cubic Tb₂Na₃K₃Cl₁₂ (Ia3̄d) | r²SCAN+rVV10 | density 2.60 g/cm3 | energy relative to competing phases 58 meV atom⁻¹
rhombohedral BiLi₃O₃ (R3̄) | DFT-r2SCAN | density 4.97 g/cm3 | cohesive energy E_c 3.88 eV/atom